First-principles data

Compound, Space group, Case, Functional, Remark, Result
SmAgUO5, P21/c, -, r2SCAN, -, volume 15.0 Å³ per atom
pyrochlore Mo₂Y₂O₇, -, "double counting: following, bands: pbesol, kelvin: 600", PBEsol+DMFT at 600 K, -, magnetic ions' share of the states at the poorer edge of that gap 0.00 %
tungsten copper arsenide (WCu₃As₄), No. 187, -, r2SCAN+rVV10, -, volume 16.2 Å³ per atom
ScSbO, P4/nmm, -, r2SCAN+rVV10, -, energy of formation -2.27 eV per atom
manganese hafnium oxide (Mn₂HfO₆), No. 162, -, r2SCAN+U, -, bulk modulus 237 GPa
hafnium niobium silicide (HfNbSi₂), No. 127, -, r2SCAN, -, volume 16.3 Å³ per atom
MnPd intermetallic, No. 123, -, r2SCAN, the magnetic order is undecided, net moment 0.06 μB per atom
CoNiCu intermetallic, No. 164, -, PBEsol, the magnetic order is undecided, net moment 0.71 μB per atom
silver phosphide (Ag₄P₃), No. 11, -, r2SCAN+rVV10, -, energy of formation 0.03 eV per atom
Mg3VO4, P2/c, -, HSE06, -, computed least direct gap 3.38 eV; density 4.13 g/cm³; energy above competing phases 0 meV/atom
TlFeO₄C, No. 14, -, r2SCAN+U, -, density 5.27 g/cm³; energy above competing phases 62 meV/atom
cobalt palladium sulfide (CoPdS₂), No. 5, -, r2SCAN, -, energy above competing phases 55 meV/atom; states at Fermi level 0.18 per eV per atom